Simulation summary

The (110) surface of Sr3Cu2In4 [C2/m] (12.9 Å film) was studied in DFT (PBEsol) (remark: doubtful: the cells may differ in a second way, such as a distortion that only some of them made, so their differences needn't come from the stated change), where its mean density of states in a window of roughly ±0.2 eV centred on EF equals 0.743 states/eV per atom.

The (001) facet of monoclinic TcRb2Br2I4 [C2/m] (6.3 Å film) was studied in r2SCAN+SOC, where its mean density of states in a window of roughly ±0.2 eV centred on EF equals 1.268 states/eV per atom.

Within DFT (r2SCAN), the (11-20) surface of 1T-PdSe2 [P-3m1] (7.5 Å film) is found to have a mean density of states in a window of roughly ±0.2 eV centred on EF of 0.436 states/eV per atom.

The (100) facet of tetragonal Al2Cu5Si [I4/mmm] (7.5 Å film) was studied in hybrid DFT (HSE06) (remark: doubtful: the cells may differ in a second way, such as a distortion that only some of them made, so their differences needn't come from the stated change), where its mean density of states in a window of roughly ±0.2 eV centred on EF equals 0.234 states/eV per atom.

Within DFT (PBEsol), the (001) facet of orthorhombic SnTi2 [Pnma] (17.1 Å film) is found to have a mean density of states in a window of roughly ±0.2 eV centred on EF of 1.100 states/eV per atom.

A two-dimensional crystal of monoclinic SnTa2HfSe8 [P2/m] (2 layers) was studied in DFT (LDA), where its mean density of states in a window of roughly ±0.2 eV centred on EF equals 0.233 states/eV per atom.

The (101) facet of tetragonal Mo4WSi3 [I4/mcm] (8.7 Å film) was studied in hybrid DFT (HSE06), where its mean density of states in a window of roughly ±0.2 eV centred on EF equals 0.559 states/eV per atom.

Within hybrid DFT (HSE06), the (10-10) facet of trigonal ZrSc2N3 [P-3m1] (11.0 Å film) is found to have a mean density of states in a window of roughly ±0.2 eV centred on EF of 0.128 states/eV per atom.